Calculated properties

With PBEsol (partly with r2SCAN force constants) + T-matrix and Boltzmann transport, we obtain for C on the Be site ($\mathrm{C_{Be}}$) in bromellite (BeO) (charge state -2, off-site C (interstitial–vacancy-like), free-carrier scattering neglected, defect concentration 1×10²⁰ cm⁻³) (remark: the same calculation in r2SCAN missed its lab check on dopants that give free carriers; the defect's scattering is probably a little low) a defect contribution to the mean phonon scattering rate at 3 THz of 5.5 ns⁻¹, a defect contribution to the mean phonon scattering rate at 4 THz of 28 ns⁻¹, a defect contribution to the mean phonon scattering rate at 6 THz of 270 ns⁻¹, a defect contribution to the mean phonon scattering rate at 8 THz of 210 ns⁻¹, a defect contribution to the mean phonon scattering rate at 12 THz of 200 ns⁻¹ and a defect contribution to the mean phonon scattering rate at 16 THz of 190 ns⁻¹.
Calculations on a surface Hf atom (bonded to 5 O and F, and to O of the adsorbate; 3.9 Å below the adsorbate-free surface's top heavy atom; one of 2 alike) beside adsorbed atomic O on amorphous HfO2 with 6.7 F per nm² (coverage 0.84 per nm²) with HSE06 ΔSCF on r2SCAN+rVV10 geometries (remark: its lab check passed, but had no case like this; one small patch, and a learned potential made the glass; the surface is metastable, as it has a lower form; its calibration, in a metal, may not carry over; a bond of the surface opens; less sure for a transition metal in a compound) yield a Hf 4f7/2 binding energy (referenced to the vacuum level of the adsorbate-free surface, calibrated to one measured line) of 22.40 eV.
Calculations on α-Ga$_2$O$_3$:Ti (R-3c) with Ti_Ga on 6.25% of Ga sites, 2.6×10²¹ cm⁻³ (periodic array of neutral dopants, undoped r2SCAN lattice, site symmetry 1, no SOC) with TASK on r2SCAN geometries (remark: not checked against measurements; another form is close in energy, and other methods may prefer it; other states lie between the host-like edges) yield a calculated doping-induced change in the separation of the host-like conduction and valence band edges of 0.256 eV.
With B3LYP-D4/C-PCM, we obtain for the second transition state in the aqueous cleavage of the Hf-O bond of Hf(OH)3-OAl(OH)2(H2O) (a cluster model of doped or mixed HfO2) by H3PO4 (3 further explicit waters, etchant at 1 mol/L, a path on which the metal first binds the new group; at this point: Hf-O breaks) a Hf–O distance to the leaving group of 3.052 Å and an unsigned wavenumber of the imaginary mode of 100 cm⁻¹.
Calculations on Ca on the As site ($\mathrm{Ca_{As}}$) in monoclinic As$_2$Se$_3$ (Wyckoff 4e, CN = 3 (Se), ⟨d⟩ = 2.42 Å, μ = μ(pure element) for each species) with r2SCAN+rVV10 with HSE06 band edges (remark: not checked against measurements) yield a formation energy (E$_F$ = E$_g$/2) of -3.05 eV and a defect charge state q (E$_F$ at midgap) of -1 e.
With RPBE on r2SCAN geometries, we obtain for one impact of a neutral 25 eV Ar atom on Cl/SiO$_2$(101) (α-cristobalite, Cl coverage 4.9 nm⁻²) (at normal incidence onto a 0 K slab, aimed 0.1 Å from the highest Si, flight line 0.79 Å from Cl (height 1.9 Å above the top) and 0.10 Å from Si (at the top)) (remark: not checked against measurements; one trajectory, not a mean) an E(relaxed slab) + E(departed species at rest) − E(initial slab) − E(free projectile) of 5.28 eV.
With HSE06-D3(BJ)//r2SCAN+rVV10, we obtain for the etch step (*Ge)GeBr3 → *GeBr + GeBr2(g) (GeBr2 leaving; once the site has reacted with 2 HBr) on Ge(100)-(2×1), with one H on each dimer atom (1.28 nm² cell) (remark: its k-points omit Γ, so the gap may be too wide; the saddle covers only part of the step) a calculated electronic gap of the thin slab model at the TS geometry, counting surface states of 1.27 eV.
With harmonic transition-state theory on RPBE//rev-vdW-DF2, we obtain for dissociation of adsorbed Co(CH$_2$CHCH$_2$) into Co* and CH$_2$CHCH$_2$* on Co/Si-terminated CoSi$_2$(110) a log10(k$_1$/s⁻¹), forward step, T = 200 °C of 8.4, a log10(k$_1$/s⁻¹), forward step, T = 300 °C of 9.2, a log10(k$_1$/s⁻¹), forward step, T = 400 °C of 9.8 and a log10 of the reverse rate coefficient in s⁻¹ per surface site at 300 °C, for unit coverages of the reacting species of 5.4.
Calculations on NO on PF$_3$-precovered Ir(111) (2.9 PF$_3$/nm²) (surface cell area 1.03 nm²) with rev-vdW-DF2 yield a minimum adsorbate–surface N–Ir distance of 2.07 Å and an adsorbate N–O bond length of 1.21 Å.
With binary-encounter-Bethe (BEB) theory on G0W0 levels//ωB97X-D3(BJ), we obtain for gaseous AlCl(OH)2 (name: chlorodihydroxoaluminium) (remark: not checked against measurements) an ionization rate constant K$_{iz}$ for Maxwellian electrons at T$_e$ = 2 eV of 1.2e-16 m³/s, an ionization rate constant K$_{iz}$ for Maxwellian electrons at T$_e$ = 3 eV of 1.3e-15 m³/s, an ionization rate constant K$_{iz}$ for Maxwellian electrons at T$_e$ = 5 eV of 1e-14 m³/s and an ionization rate constant K$_{iz}$ for Maxwellian electrons at T$_e$ = 10 eV of 6e-14 m³/s.
Calculations on an ordered alloy with Sb on 1 of 16 W sites in W in Im$\bar{3}$m, #229 (charge-neutral W$_{15}$Sb cell with Pm-3m symmetry, uniaxial tensile loading along [100], all other stress components relaxed to zero) with r2SCAN meta-GGA yield a dilatation at 15% applied strain in tension of 4.3 % and a dilatation at 17.5% applied strain in tension of 4.4 %.
With HSE06 ΔSCF on r2SCAN+rVV10 geometries, we obtain for a Ta atom (in C12H29N3Ta; bonded to 3 N, and to 3 O of the surface) of the adsorbed product of the step O-H* + Ta(NtBu)(NEt2)3 → O-Ta(NtBu)(NEt2)2* + HNEt2 on hydroxyl-terminated α-Al$_2$O$_3$(0001) at a bridging OH coverage of 15.3 nm⁻² (adsorbate coverage of 0.73 per nm²) (remark: its lab check passed, but had no case like this; its calibration, in a metal, may not carry over; the product may have lower forms; less sure for a transition metal in a compound) a Ta 4f7/2 binding energy (referenced to the vacuum level of the adsorbate-free surface, calibrated to one measured line) of 28.21 eV.
With TASK, we obtain for V_O near the interface of HfO$_2$/SiO$_2$ on Si$_{0.75}$Ge$_{0.25}$(001) pseudomorphically strained to Si (a-SiO$_2$ region, 2.8 Å from interface 1 (top face of Si$_{0.75}$Ge$_{0.25}$(001) facing SiO$_2$), 2-fold coordinated to Si) (remark: one site in one model; shallow levels aren't counted) a q (E$_{VBM}$ ≤ E$_F$ ≤ E$_{CBM}$, Si$_{0.75}$Ge$_{0.25}$) of 0.00 e.
With r2SCAN-D4//ωB97X-D3(BJ), we obtain for the gas-phase dissociative ionization e⁻ + YH(NEtMe)2 → Y(NEtMe)2 + H⁺ + 2 e⁻ (remark: not checked against measurements) a thermodynamic energy threshold E$_{thr}$ at 0 K of 16.57 eV.
With transition-state theory on r2SCAN+rVV10, we obtain for an isolated Al adatom on Ag(110) (remark: this method missed its lab check on barriers; the prefactor is assumed, and may be tenfold off; only a scale, as the barrier is under 3 kT) a k$_{ex}$ per path, adatom ↔ surface atom (T = 400 °C) of 1.6e+11 s⁻¹.
Calculations on the loss of one H atom from adsorbed CH$_3$CH$_2$OH to the Mo(110) surface, leaving CH$_2$CH$_2$OH* and H*, at a chlorine precoverage of 8.9 atoms per nm² (surface cell area 1.12 nm²) with optB88-vdW//rev-vdW-DF2 (remark: the same calculation in rev-vdW-DF2 missed its lab check on clean surfaces' barriers; the layer rearranges into a higher form than its reference, and a lower one may exist) yield an activation energy from the adsorbed reactant of 1.90 eV, a reverse activation barrier from the separately adsorbed products of 0.78 eV and a transition-state level on the energy profile, with the gas-phase reactant as zero of 1.55 eV.
Calculations on a Ga atom (bonded to 5 O; 3.43 Å from the defect) at an O vacancy holding two H (charge +2; as one H on metal and a hydroxyl; the missing O was bonded to 1 In, 2 Ga and 1 Zn; nearest metals Ga at 1.8 Å, Ga at 2.3 Å, In at 2.4 Å, Zn at 2.8 Å and Ga at 3.4 Å) in In-Ga-Zn oxide (amorphous, 2:3:1 metal atomic ratio) with r2SCAN meta-GGA (remark: not checked against measurements; a learned potential made the glass; without the cell's charged background, about 0.2 eV higher per unit of positive charge; with the core hole its sign may differ) yield a Ga 1s binding energy shift without final-state effects, relative to the Ga average in the defect-free film of 0.19 eV and a change in the atom's initial-state Ga 1s binding energy on introducing the defect of -0.01 eV.
With r2SCAN+rVV10, we obtain for a gain peak (mostly the Ge-H stretch of GeH bonded to three Si) in the infrared difference spectrum (after less before, reacting groups only, field normal to the surface, 20 cm-1 line width) of the step H2O(g) → OH* + H* (at the two atoms of one dimer (bare Si and bare Ge)) on Si(001)-(2×1) surface terminated with hydrogen except at the reaction site (cell area 2.4 nm²) (remark: the product may have lower forms) a vibrational frequency in the harmonic approximation of 2079 cm⁻¹.
Calculations on gaseous La(NEtMe)2(OH) (name: bis(ethylmethylamido)(hydroxo)lanthanum) with binary-encounter-Bethe (BEB) theory on Hartree-Fock orbitals with an ωB97M-V threshold (remark: not checked against measurements) yield a total electron-impact ionization cross section Q$_{ion}$(8 eV) of 0.232 Å², a total electron-impact ionization cross section Q$_{ion}$(10 eV) of 1.03 Å², a total electron-impact ionization cross section Q$_{ion}$(12 eV) of 2.05 Å², a total electron-impact ionization cross section Q$_{ion}$(15 eV) of 4.60 Å², a total electron-impact ionization cross section Q$_{ion}$(20 eV) of 10.4 Å² and a total electron-impact ionization cross section Q$_{ion}$(30 eV) of 19.0 Å².
Calculations on an O atom (bonded to H and C, and to Al of the surface; donating an H bond to F) of intact adsorbed MeOH on AlN(0001) with a 3:4 ratio of adsorbed F to top-layer Al (adsorbate coverage of 1.00 per nm²) with r2SCAN+rVV10 (remark: the slab has an unscreened polarization field; a bond of the surface opens) yield a d(O–H) of 0.99 Å, a d(O–C) of 1.46 Å, an oxygen–aluminum bond distance to the surface of 1.84 Å, a H···F distance of the donated hydrogen bond of 1.63 Å and a perpendicular height above the outermost heavy atom of the adsorbate-free substrate of 0.1 Å.
Calculations on Sb-doped CdTe (F-43m, 4.5×10²⁰ cm⁻³, 3.12% of Te sites substituted) (regular array of uncharged dopant atoms, r2SCAN+rVV10-optimized cell of the undoped host, spin-orbit effects omitted) with r2SCAN meta-GGA (remark: not checked against measurements) yield an E$_{VBM}$ − E$_F$ of the pure host at equal hole concentration with a homogeneous compensating background charge of 0.126 eV.
Calculations on an As–Mg defect pair ($\mathrm{As_{Si}}$–$\mathrm{Mg_{Si}}$) in 4H-SiC (4H polytype, charge -1, C1 symmetry, local vibrational mode: the 2nd highest of 5, mostly of atoms other than the defect's Mg, in a phonon gap) with RPBE at r2SCAN's lattice (remark: its lab check passed, but had no case like this; the structure may be metastable in r2SCAN) yield a vibrational frequency in the harmonic approximation of 701 cm⁻¹.
Calculations on N on Si's site with added H near the interface of Si3N4 on Si(001) (9.0 Å into the Si from interface 2) with TASK (remark: one site in one model; shallow levels aren't counted; the passivant doesn't stay bonded at the defect) yield a charge state stable for all Fermi levels in the Si band gap of 0.00 e.
Calculations on the 180° domain wall on the (11$\bar{2}$0) plane in wurtzite AgI (armchair-type inversion domain boundary, (0001) biaxial strain +3%) with HSE06 on r2SCAN+rVV10 geometries (remark: not checked against measurements; the functionals may have ended in unlike forms of the wall) yield a domain-wall energy of 64.2 mJ/m².
Calculations on Se on the O site ($\mathrm{Se_{O}}$) in cubic In$_2$O$_3$ (charge +1, spin 1/2, about C1 symmetry, nucleus: In with 6 O at 2.11 to 2.27 Å, 4.48 Å from the atom with the most spin) with DD-PBE0 on HSE06 geometries (remark: this charge is never the stable one) yield an e²Qq/h of ¹¹⁵In of 137 MHz and a net spin within the atom's Voronoi cell of 0.005 electrons.
Calculations on an O atom (bonded to 1 Ga and 3 Zn; 3.90 Å from the defect) at interstitial H (charge -1; as a hydroxyl; nearest metals Zn at 2.5 Å, Ga at 2.5 Å, Zn at 2.6 Å, Zn at 2.7 Å and Zn at 3.0 Å) in amorphous Ga-Zn oxide (Ga:Zn = 1:2) with r2SCAN meta-GGA (remark: such values missed their lab check; a learned potential made the glass; metals trap two of the electrons, and in HSE06 such forms are almost never as stable as charge +1; includes a lasting rearrangement of the glass) yield a C_Q (e²qQ/h) of ¹⁷O of 3.29 MHz and a η (EFG) of 0.39.
Calculations on the etch step *NH2 + *NH → *N + NH3(g) (NH3 forming from NH2 and a neighbouring NH; once the site has reacted with 3 HCl) on clean (001)-oriented β-Mo$_2$N slab (1.44 nm² surface cell) with RPBE//r2SCAN+rVV10 (remark: not checked against measurements; its electronic state is in doubt; other bonds change too; r2SCAN+rVV10's magnetism here may be an artefact; the initial surface may have a lower form; the surface is metastable, as it has a lower form) yield a reaction energy to separated products at the most favourable site found of 0.76 eV.
Calculations on HfS2 (P-3m1) with Re on 2.08% of the Hf sites (3.1×10²⁰ cm⁻³) (bulk layered crystal, periodic array of neutral dopants, at the undoped r2SCAN+rVV10 lattice, no spin-orbit coupling) with LAK on r2SCAN+rVV10 geometries (remark: not checked against measurements) yield an average energy of the majority-spin Re d-derived valence-band level, referenced to the valence band maximum of -0.21 eV, a bottom of the majority-spin Re d level in the valence band (above the valence band edge) of -0.33 eV, an upper bound of the majority-spin Re d resonance in the valence band relative to the VBM of -0.11 eV, an occupation of the Re d state in the valence band, majority-spin channel of 100 % and a share on Re of the majority-spin Re d level in the valence band of 38 %.
With r2SCAN+rVV10, we obtain for an unsupported 16-cation-layer (101) slab cleaved from ferroelectric o-Hf$_{0.5}$Zr$_{0.5}$O$_2$ (Pca21) (adsorbate-free, polar along c, Hf and Zr ordered in alternate layers) (remark: this method missed its lab check; it may have no barrier to the lower form; only metastable) a (d_13,14 − d$_{bulk}$)/d$_{bulk}$ for cation planes numbered from the +P face of 1.1 %, a (d_14,15 − d$_{bulk}$)/d$_{bulk}$ for cation planes numbered from the +P face of 12.8 % and a (d_15,16 − d$_{bulk}$)/d$_{bulk}$ for cation planes numbered from the +P face of -18.0 %.
Calculations on cleavage on the (110) plane of VN in Fm-3m (cut between atomic planes 1.45 Å apart, with V and N outermost on both sides) with RPBE on rescaled r2SCAN geometries (remark: not checked against measurements; a lower magnetic state may have been missed; may be of another magnetic state; in r2SCAN the structure is unstable, or nearly so, even before it's strained) yield a rigid W$_{sep}$ (both faces together, unrelaxed) of 4.57 J m⁻².
Calculations on an O atom (neighbours Ga at 1.82 Å (which has 4 O), Zn at 1.91 Å (4 O), In at 2.08 Å (4 O); 3.29 Å from the defect) at an O vacancy holding two H (charge 0; as two H on metals; the missing O was bonded to 4 Zn; nearest metals Zn at 1.8 Å, Zn at 2.1 Å, Zn at 2.4 Å, Zn at 2.8 Å and Ga at 3.4 Å) in In-Ga-Zn oxide (amorphous, 1:3:6 metal atomic ratio) with r2SCAN meta-GGA (remark: not checked against measurements; a learned potential made the glass; with the core hole its sign may differ) yield an O 1s binding energy shift without final-state effects, relative to the O average in the defect-free film of 0.35 eV and a change in the atom's initial-state O 1s binding energy on introducing the defect of 0.30 eV.
Calculations on Sn in an interstitial position ($\mathrm{Sn_{i}}$) in alpha-quartz GeO$_2$ (at the global minimum of its migration energy profile) with r2SCAN meta-GGA (remark: not checked against measurements) yield a lowest principal value of the elastic dipole tensor for q = +2, E$_F$ = E$_{VBM}$ (positive = expansive) of 1.6 eV, a median eigenvalue of P$_{ij}$ for q = +2 and E$_F$ = E$_v$ (positive = lattice expansion) of 5.4 eV and a highest principal component of the elastic dipole tensor, P$_{max}$ (charge state +2, Fermi level at the valence band maximum, positive for expansion of the host) of 13.2 eV.